DFT results

According to AM05, As$_3$Ca$_2$Cs$_3$Rb$_2$ in Imm2 has an E$_{mix}$ (ref. Rb$_5$Ca$_2$As$_3$ and Cs$_5$Ca$_2$As$_3$, both I4/mmm) of 5.942 meV/atom.